Calculated properties

With r2SCAN, we obtain for La₂Pd₃Ga₂ (Cmcm) a permittivity at 633 nm (ε1) of -2.1 and a permittivity at 633 nm (ε2) of 15.
With r2SCAN, we obtain for Ti₂Nb₃Ru (P6₃/mmc) a permittivity at 633 nm (ε1) of -5.4 and a permittivity at 633 nm (ε2) of 25.
With r2SCAN, we obtain for W₂Rh₂Pt (C2/c) a permittivity at 633 nm (ε1) of 3.6 and a permittivity at 633 nm (ε2) of 35.
With r2SCAN, we obtain for TaWCr₂ (Fm3̄m) a permittivity at 633 nm (ε1) of 8.9 and a permittivity at 633 nm (ε2) of 27.
Calculations on Ag₄In (Fdd2) with r2SCAN yield a permittivity at 633 nm (ε1) of -18 and a permittivity at 633 nm (ε2) of 19.
With r2SCAN+rVV10, we obtain for BaSrCuZn (R3m) a permittivity at 633 nm (ε1) of -12 and a permittivity at 633 nm (ε2) of 7.0.
With r2SCAN, we obtain for YCoGa₅ (P4/mmm) a permittivity at 633 nm (ε1) of 8.9 and a permittivity at 633 nm (ε2) of 24.
Calculations on Ti₅ZnBi₃ (P6₃/mcm) with r2SCAN yield a permittivity at 633 nm (ε1) of 2.4 and a permittivity at 633 nm (ε2) of 17.